DFT results

Within DFT-PBE, Ni2Ga2Sn in P3m1 is found to have a mass density of 7.97 g/cc, a cohesive energy of the solid of 3.88 eV per atom and a DOS at the Fermi level of 0.27 per eV per atom.
Within DFT-PBE, Hg2Ti5O12 in C2 is found to have a mass density of 1.28 g/cc, a decomposition energy ΔEd (compound minus competing phases) of 120 meV per atom and a cohesive energy of the solid of 5.74 eV per atom.
Within DFT-r2SCAN, NaSr2NI2 in R-3m is found to have a mass density of 4.51 g/cc and a cohesive energy of the solid of 3.32 eV per atom.
Within r2SCAN+U, FeB2O3F2 in P2/c is found to have a mass density of 3.51 g/cc and a decomposition energy ΔEd (compound minus competing phases) of 86 meV per atom.
Within DFT-r2SCAN, vanadium monosulfide in P6_3/mmc is found to have a mass density of 4.40 g/cc and a cohesive energy of the solid of 5.13 eV per atom. Experiment gives VS (P63/mmc) a density of 4.89 g/cm³ (hexagonal, theoretical density).
Within r2SCAN+D4, P3N3Br8Cl2 in Cm is found to have a mass density of 2.94 g/cc.
Within DFT-r2SCAN, PbBiO2F in P-1 is found to have a mass density of 8.71 g/cc, a decomposition energy ΔEd (compound minus competing phases) of 0 meV per atom and a cohesive energy of the solid of 4.00 eV per atom.
CdCl2-type CoCl2 in R-3m was studied in r2SCAN+rVV10, where its mass density equals 3.51 g/cc, its decomposition energy ΔEd (compound minus competing phases) equals -230 meV per atom and its cohesive energy of the solid equals 3.61 eV per atom. Experimentally, it has a density of 3.36 g/cm³ (hexagonal, 298 K) and a cohesive energy of 3.42 eV per atom (heats of formation).